crystal; space group; case; functional; remark; result
corundum (aluminium oxide); -; Cl_O-La_Al complex; hybrid DFT (HSE06); "Cl_O–La_Al(-1) is lower with its parts further apart; the host may rearrange around Cl_O–La_Al(-1); the host may rearrange around Cl_O(-1)"; binding energy E_b (positive if bound) for n-type limit, E_F = E_c 0.50 eV
rhombohedral perovskite lanthanum aluminum oxide; -; Sr_La-V_O complex; hybrid DFT (HSE06); a level of Sr_La–v_O may be missing; binding energy E_b (positive if bound) for Sr_La× + V_O•• → (Sr_La–V_O)•• 0.19 eV
beta-gallia; #12; V_O-V_O complex; PBE0; -; "binding energy E_b (positive if bound) for V_O× + V_O•• → (V_O–V_O)•• 0.51 eV; binding energy E_b (positive if bound) for V_O× + V_O× → (V_O–V_O)× 0.14 eV"
diamond-cubic Ge; Fd-3m; Al on Ge's site next to In on Ge's site; DFT (r2SCAN); -; binding energy E_b (positive if bound) for Al_Ge′ + In_Ge′ → (Al_Ge–In_Ge)′′ -0.70 eV